DFT results

| Formula | Case | Functional | Remark | Lattice constant along the metal-oxygen chain axis [Å] | Lattice constant along the halogen-bridged axis [Å] | Thickness from atomic positions (z_max − z_min) [Å] | Metal dimerization (long minus short metal-metal distance across the halogen bridges) [Å] | 2D stress along the metal-oxygen chain axis (positive if tensile) [N/m] | 2D stress along the halogen-bridged axis (positive if tensile) [N/m] |
|---|---|---|---|---|---|---|---|---|---|
| 1L-NbOBr₂ in the NbOI₂-type phase | at +4% strain along the halogen-bridged axis with the other axis held, relaxed from a polar start | LDA | not checked against measurements; it has no polar well | 3.814 | 7.179 | 4.09 | 1.045 | 0.04 | 2.51 |